DFT results

HSE06 on r2SCAN geometries run on a-In–Ga–Zn–O with cation ratio In:Ga:Zn = 1:3:6, O atom (bonded to 2 Ga and 1 Zn; to 2 Ga and 2 Zn without the defect; 2.80 Å from the defect) at an O vacancy (charge 0; the missing O was bonded to 1 Ga and 2 Zn; nearest metals Ga at 1.5 Å, Zn at 1.6 Å, Zn at 2.6 Å, Ga at 2.9 Å and Zn at 3.7 Å) (remark: such values missed their lab check; a learned potential made the glass; includes a lasting rearrangement of the glass) finished: ¹⁷O QCC (C_Q) = 4.31 MHz
LAK on r2SCAN geometries run on reduced-density amorphous InGaZnO4 (ρ = 4.75 g cm⁻³), O atom (bonded to 2 Ga and 1 Zn at 1.82 to 1.99 Å), quenched structure 3, no defects (remark: such values missed their lab check; a learned potential made the glass) finished: ¹⁷O QCC (C_Q) = 4.59 MHz
r2SCAN run on a-In–Ga–Zn–O with cation ratio In:Ga:Zn = 1:1:2, O atom (bonded to 2 In and 1 Ga; 3.19 Å from the defect) at an O vacancy (charge +2; the missing O was bonded to 1 In, 1 Ga and 2 Zn; nearest metals Zn at 2.4 Å, In at 2.5 Å, Zn at 2.7 Å, Zn at 2.9 Å and Ga at 3.0 Å) (remark: such values missed their lab check; a learned potential made the glass; includes a lasting rearrangement of the glass) finished: ¹⁷O QCC (C_Q) = 4.44 MHz, EFG tensor asymmetry = 0.51
HSE06 on r2SCAN geometries run on a-In–Ga–Zn–O with cation ratio In:Ga:Zn = 3:1:2, O atom (bonded to 3 In and 1 Zn; 2.82 Å from the defect) at interstitial H (charge +1; as a hydroxyl; nearest metals Zn at 2.3 Å, Ga at 2.4 Å, Zn at 2.7 Å, In at 2.8 Å and Ga at 2.9 Å) (remark: such values missed their lab check; a learned potential made the glass) finished: ¹⁷O QCC (C_Q) = 1.42 MHz
LAK on r2SCAN geometries run on gallium zinc oxide (amorphous, 1 Ga per 2 Zn), O atom (bonded to 2 Ga and 1 Zn at 1.87 to 2.03 Å), quenched structure 1, no defects (remark: such values missed their lab check; a learned potential made the glass) finished: ¹⁷O QCC (C_Q) = -4.05 MHz
HSE06 on r2SCAN geometries run on a-In–Ga–Zn–O with cation ratio In:Ga:Zn = 10:1:1, O atom (bonded to 2 In and 1 Ga; 3.18 Å from the defect) at an O vacancy (charge 0; the missing O was bonded to 3 In; nearest metals In at 1.4 Å, In at 2.1 Å, In at 2.2 Å, In at 3.2 Å and In at 3.6 Å) (remark: such values missed their lab check; a learned potential made the glass) finished: ¹⁷O QCC (C_Q) = 4.61 MHz
LAK on r2SCAN geometries run on a-Ga2O3, O atom (bonded to 3 Ga at 1.86 to 1.97 Å), quenched structure 1, no defects (remark: such values missed their lab check; a learned potential made the glass) finished: ¹⁷O QCC (C_Q) = 3.43 MHz
r2SCAN run on indium zinc oxide (amorphous, 1 In per 1 Zn), O atom (bonded to 4 In; 3.48 Å from the defect) at interstitial H (charge -1; as H on metal; nearest metals Zn at 1.7 Å, In at 1.8 Å, In at 3.1 Å, Zn at 3.1 Å and In at 3.3 Å) (remark: such values missed their lab check; a learned potential made the glass; usually not the lowest form at this charge; includes a lasting rearrangement of the glass) finished: ¹⁷O QCC (C_Q) = -1.05 MHz, EFG tensor asymmetry = 0.29
LAK on r2SCAN geometries run on amorphous In-Ga-Zn oxide (In:Ga:Zn = 4:2:3), O atom (bonded to 1 In, 2 Ga and 1 Zn; 3.48 Å from the defect) at an O vacancy (charge 0; the missing O was bonded to 3 In; nearest metals In at 1.6 Å, In at 2.0 Å, In at 2.2 Å, Ga at 3.0 Å and Zn at 3.2 Å) (remark: such values missed their lab check; a learned potential made the glass) finished: ¹⁷O QCC (C_Q) = -1.38 MHz
LAK on r2SCAN geometries run on indium gallium oxide (amorphous, 1 In per 1 Ga), O atom (bonded to 2 In and 1 Ga; 3.11 Å from the defect) at interstitial H (charge -1; as a hydroxyl; nearest metals Ga at 2.5 Å, In at 2.7 Å, Ga at 2.8 Å, In at 3.1 Å and Ga at 3.3 Å) (remark: such values missed their lab check; a learned potential made the glass; it may ionize in a larger cell; metals trap two of the electrons, and in HSE06 such forms are almost never as stable as charge +1; includes a lasting rearrangement of the glass) finished: ¹⁷O QCC (C_Q) = 4.77 MHz
LAK on r2SCAN geometries run on a-In–Ga–Zn–O with cation ratio In:Ga:Zn = 2:1:1, O atom (bonded to 1 Ga and 2 Zn; 1.49 Å from the defect) at interstitial H (charge -1; as a hydroxyl; nearest metals Ga at 2.4 Å, Zn at 2.5 Å, In at 2.6 Å, Zn at 2.7 Å and Ga at 3.1 Å) (remark: such values missed their lab check; a learned potential made the glass; metals trap two of the electrons, and in HSE06 such forms are almost never as stable as charge +1; includes a lasting rearrangement of the glass) finished: ¹⁷O QCC (C_Q) = 3.52 MHz
HSE06 on r2SCAN geometries run on a-In–Ga–Zn–O with cation ratio In:Ga:Zn = 1:3:2, O atom (bonded to 1 In, 1 Ga and 1 Zn at 1.86 to 2.12 Å), quenched structure 4, no defects (remark: such values missed their lab check; a learned potential made the glass; the sign means little, as η is near 1) finished: ¹⁷O QCC (C_Q) = 6.01 MHz